At the LDA level, Rb3Cl2I (P-6m2) (on the lattice of K3Cl2I) (remark: without LO-TO splitting) shows a highest zone-center phonon of 197 cm⁻¹.
According to PBE, hexagonal Mo1 N2 V1 (P63/mmc) has a volume of 9 Å³ per atom.
At the MACE-MPA-0+D3(BJ) (machine-learned potential) level, monoclinic ordered Mg0.5Zn0.5Cl2 (C2/m) (+0.8% biaxial strain in the (100) plane) shows a volume of 22 Å³ per atom.
According to MACE-MPA-0 (machine-learned potential), tetragonal Fe1 Mn2 Ni4 Pt1 (P4mm) has a formation energy of -0.1 eV per atom.